First-principles data

| Formula | Symmetry | Method | Largest atomic moment [μB] | Magnetisation [T] | Lead of parallel spins over the best other order [meV per magnetic atom] |
|---|---|---|---|---|---|
| CsAgF5 | P4/mmm | r2SCAN meta-GGA | 0.12 | 0.00 | -3 |
| orthorhombic sodium iron chloride Na2FeCl4 | Pbam | r²SCAN+U | 3.61 | 0.00 | -1 |